First-principles data

substitutional Si on the Zr site in amorphous Zr41Si11N48 (mean over sites) was studied in r2SCAN meta-GGA (remark: not checked against measurements; a learned potential made the glass), where its substitution energy relative to bulk Si and bulk Zr equals 2.35 eV.
Within r²SCAN+rVV10 on rescaled rev-vdW-DF2 geometries, a single Hf-for-Mo substitution in the uppermost atomic plane of Mo(111) (remark: the same calculation in rev-vdW-DF2 missed its lab check on pure metals) is found to have a reaction energy ΔE for host + Hf(s) → Hf-substituted host + Mo(s) of -0.82 eV and an energy change on moving the impurity to this site from an equivalent site 5.2 Å below the surface of -0.70 eV.
Within rev-vdW-DF2, substitutional Ga at the Si site 5.0 Å below the Ni/Si-terminated NiSi(010) surface (axes b < a < c) (remark: this method missed its lab check on pure metals) is found to have a substitution energy E_sub with GaH3 gas minus 3/2 H2 as the Ga reservoir and solid Si as the Si reservoir of -1.20 eV.
Within RPBE on rescaled rev-vdW-DF2 geometries, one ruthenium atom incorporated substitutionally on the silicon sublattice of TiSi2 (C54 phase) 0.5 Å below the Si/Ti-terminated (131) surface (axes a < b < c, Ru relaxes off the site) (remark: the same calculation in rev-vdW-DF2 missed its lab check on pure metals; a host atom moved far off its site) is found to have a reaction energy ΔE for host + Ru(s) → Ru-substituted host + Si(s) of 0.24 eV and an energy change on moving the impurity to this site from an equivalent site 4.6 Å below the surface of -1.07 eV.
Rh in place of one Si atom 3.2 Å below the Si-terminated Mo3Si(110) surface was studied in RPBE on rescaled rev-vdW-DF2 geometries (remark: the same calculation in rev-vdW-DF2 missed its lab check on pure metals), where its reaction energy ΔE for host + Rh(s) → Rh-substituted host + Si(s) equals 1.18 eV.
Ir in place of one Rh atom 0.8 Å below the Si-terminated MnP-type RhSi(011) surface (axes b < a < c) was studied in RPBE on rescaled rev-vdW-DF2 geometries (remark: the same calculation in rev-vdW-DF2 missed its lab check on pure metals), where its reaction energy ΔE for host + Ir(s) → Ir-substituted host + Rh(s) equals 0.24 eV and its energy change on moving the impurity to this site from an equivalent site 3.3 Å below the surface equals 0.01 eV.
Within BEEF-vdW on rescaled rev-vdW-DF2 geometries, substitutional Rh at the Ir site 0.8 Å below the Si-terminated IrSi(011) surface (axes b < a < c) (remark: the same calculation in rev-vdW-DF2 missed its lab check on pure metals) is found to have a reaction energy ΔE for host + Rh(s) → Rh-substituted host + Ir(s) of -0.33 eV and an energy change on moving the impurity to this site from an equivalent site 3.5 Å below the surface of -0.02 eV.
Within rev-vdW-DF2, a single Rh-for-Ru substitution in the uppermost atomic plane of Ru(10-11) (remark: this method missed its lab check on pure metals) is found to have a reaction energy ΔE for host + Rh(s) → Rh-substituted host + Ru(s) of -0.43 eV and an energy change on moving the impurity to this site from an equivalent site 4.4 Å below the surface of -0.41 eV.
Zn substituting for one Sc atom at a depth of 4.8 Å in Sc-terminated ScSi(010) (axes c < a < b) was studied in RPBE on rescaled rev-vdW-DF2 geometries (remark: the same calculation in rev-vdW-DF2 missed its lab check on pure metals), where its reaction energy ΔE for host + Zn(s) → Zn-substituted host + Sc(s) equals 2.54 eV.
substitutional Nb on the Ni site in amorphous Ni60Nb40 (mean over sites) was studied in RPBE on r²SCAN geometries (remark: not checked against measurements; a learned potential made the glass; only 2 sites gave a value), where its substitution energy relative to bulk Nb and bulk Ni equals 1.03 eV.
substitutional Ga at the Ti site 0.2 Å below the Si/Ti-terminated Ti5Si3(0001) surface was studied in rev-vdW-DF2 (remark: this method missed its lab check on pure metals), where its substitution energy E_sub with GaH3 gas minus 3/2 H2 as the Ga reservoir and solid Ti as the Ti reservoir equals -1.33 eV and its energy change on moving the impurity to this site from an equivalent site 5.1 Å below the surface equals -1.58 eV.
Within rev-vdW-DF2, In substituting for one Si atom at a depth of 4.5 Å in Mo/Si-terminated tetragonal MoSi2(110) (remark: this method missed its lab check on pure metals) is found to have a substitution energy E_sub with InH3 gas minus 3/2 H2 as the In reservoir and solid Si as the Si reservoir of 0.21 eV.